Calculated properties

Compound  Space group  System  Functional  Calculated lowest direct band-gap energy E_dir [eV]
ScAgTe2  #113  -  HSE06  1.062
BaO3  #41  -  HSEsol+SOC  4.185
RbNaS  #129  (1 0 0) slab, 9.3 Å slab  sX-LDA  2.387
Ga3NPSb  #156  (11-20) slab, 5.6 Å slab  PBEsol  0.395